1. gaseous MoI3⁺, triplet, cation of: molybdenum triiodide: ωB97X-D3(BJ) shortest Mo-I distance (center to ligand) 2.468 Å, longest Mo-I distance (center to ligand) 2.483 Å, smallest I-Mo-I angle 113 degrees, largest I-Mo-I angle 124 degrees